Formula; Space group; experimental value; Method; Result
LaGeSbO6; P312; -; r2SCAN; "ε∞ 3.69; ionic dielectric constant 10.8; index of refraction 1.92; refractive index anisotropy (Δn) 0.057; sub-gap reflectivity R 0.099; αe 13.5 Å³ per formula unit"
Nd(HF)(BF4)2F; #11; -; HSE06; "ε∞ 1.95; index of refraction 1.39; refractive index anisotropy (Δn) 0.007; sub-gap reflectivity R 0.027; αe 9.64 Å³ per formula unit"
In7GaP8; #216; -; HSE06; "ε∞ 9.11; index of refraction 3.02; refractive index anisotropy (Δn) 0.000; sub-gap reflectivity R 0.252; αe 69.1 Å³ per formula unit"
silicon monotelluride (SiTe); #36; -; HSE06; "ε∞ 9.69; index of refraction 3.11; refractive index anisotropy (Δn) 0.466; sub-gap reflectivity R 0.264; αe 10.2 Å³ per formula unit"
Sr3SnS4; #25; -; r2SCAN and r2SCAN+rVV10; "ε∞ 6.67; ionic dielectric constant 20.0; index of refraction 2.58; refractive index anisotropy (Δn) 0.390; sub-gap reflectivity R 0.195; αe 33.4 Å³ per formula unit"
NaN3; R-3m; electronic permittivity 2.2, refractive index 1.52 (along c), size of the birefringence 0.36 (at 589 nm); HSE06; "ε∞ 2.27; index of refraction 1.51; refractive index anisotropy (Δn) 0.413; sub-gap reflectivity R 0.041; αe 4.08 Å³ per formula unit"
LiBaSb; #194; -; r2SCAN and r2SCAN+rVV10; "ε∞ 8.53; ionic dielectric constant 10.8; index of refraction 2.92; refractive index anisotropy (Δn) 0.153; sub-gap reflectivity R 0.240; αe 16.2 Å³ per formula unit"
strontium aluminosilicate (SrAl2Si2O8); #165; SrAl2Si2O8 (phase not stated): refractive index 1.582 (at 589 nm, middle principal value); r2SCAN; "ε∞ 2.47; ionic dielectric constant 3.82; index of refraction 1.57; refractive index anisotropy (Δn) 0.007; sub-gap reflectivity R 0.050; αe 14.0 Å³ per formula unit"
LaYIrO6; #163; -; HSE06; "ε∞ 5.21; index of refraction 2.28; refractive index anisotropy (Δn) 0.148; sub-gap reflectivity R 0.153; αe 18.5 Å³ per formula unit"
AgInAl4Se8; #5; -; HSE06; "ε∞ 5.84; index of refraction 2.42; refractive index anisotropy (Δn) 0.024; sub-gap reflectivity R 0.172; αe 52.1 Å³ per formula unit"
CuRuF7; #74; -; r2SCAN and HSE06; "ε∞ 2.45; ionic dielectric constant 2.40; index of refraction 1.56; refractive index anisotropy (Δn) 0.050; sub-gap reflectivity R 0.048; αe 10.3 Å³ per formula unit"
Ba2Mg3H10; C2/m; -; HSE06; "ε∞ 4.06; index of refraction 2.02; refractive index anisotropy (Δn) 0.025; sub-gap reflectivity R 0.113; αe 22.9 Å³ per formula unit"
Hg2GeSiP4; #82; -; HSE06; "ε∞ 11.6; index of refraction 3.41; refractive index anisotropy (Δn) 0.050; sub-gap reflectivity R 0.298; αe 32.4 Å³ per formula unit"
Cs2NaErF6; Fm-3m; -; HSE06; "ε∞ 2.18; index of refraction 1.48; refractive index anisotropy (Δn) 0.000; sub-gap reflectivity R 0.037; αe 12.2 Å³ per formula unit"
CsC2N5; #15; -; HSE06; "ε∞ 2.45; index of refraction 1.57; refractive index anisotropy (Δn) 0.297; sub-gap reflectivity R 0.049; αe 10.8 Å³ per formula unit"
RhSiTe3; #148; -; r2SCAN and r2SCAN+rVV10; "ε∞ 15.4; ionic dielectric constant 0.61; index of refraction 3.93; refractive index anisotropy (Δn) 0.925; sub-gap reflectivity R 0.353; αe 26.1 Å³ per formula unit"
NaAl(AsO4)F; C2/c; refractive index 1.673 (durangite, at 589 nm), size of the birefringence 0.05 (durangite, single crystal, at 589 nm, approximate); r2SCAN; "ε∞ 2.67; ionic dielectric constant 4.53; index of refraction 1.63; refractive index anisotropy (Δn) 0.034; sub-gap reflectivity R 0.058; αe 7.55 Å³ per formula unit"
Ba2Lu2O5; #46; -; r2SCAN; "ε∞ 3.79; ionic dielectric constant 11.9; index of refraction 1.95; refractive index anisotropy (Δn) 0.010; sub-gap reflectivity R 0.103; αe 18.4 Å³ per formula unit"
In2AlF9; P321; -; r2SCAN; "ε∞ 1.97; ionic dielectric constant 3.52; index of refraction 1.41; refractive index anisotropy (Δn) 0.004; sub-gap reflectivity R 0.028; αe 10.8 Å³ per formula unit"
SrEr2O4; #62; -; r2SCAN; "ε∞ 3.84; ionic dielectric constant 13.6; index of refraction 1.96; refractive index anisotropy (Δn) 0.047; sub-gap reflectivity R 0.105; αe 11.5 Å³ per formula unit"
Ba2Nb2O7; #36; -; r2SCAN; "ε∞ 4.42; ionic dielectric constant 78.0; index of refraction 2.10; refractive index anisotropy (Δn) 0.142; sub-gap reflectivity R 0.126; αe 21.0 Å³ per formula unit"
Rb3In(IO3)6; #2; -; HSE06; "ε∞ 3.29; index of refraction 1.81; refractive index anisotropy (Δn) 0.083; sub-gap reflectivity R 0.083; αe 50.6 Å³ per formula unit"
NiC4O4·4H2O; #15; -; r2SCAN+U+rVV10 and HSE06; "ε∞ 2.64; ionic dielectric constant 2.67; index of refraction 1.62; refractive index anisotropy (Δn) 0.269; sub-gap reflectivity R 0.057; αe 15.8 Å³ per formula unit"
Ga4NbO8; #12; -; r2SCAN and PBEsol+U; "ε∞ 4.47; ionic dielectric constant 9.15; index of refraction 2.11; refractive index anisotropy (Δn) 0.221; sub-gap reflectivity R 0.128; αe 19.1 Å³ per formula unit"